At the PBEsol level, oxygen atoms inserted at random interstitial positions in trimolybdenum silicide [Pm-3n] (3.1 for every 100 atomic sites of the perfect crystal) (remark: the interstitials may not be on their most stable site) shows a typical O–O NN distance of 4.11 Å, a typical nearest-neighbor distance from O to Si of 1.68 Å, a typical nearest-neighbor distance from O to Mo of 2.03 Å, a typical Si–Si NN distance of 4.15 Å, a typical nearest-neighbor distance from Si to Mo of 2.67 Å and a typical Mo–Mo NN distance of 2.43 Å.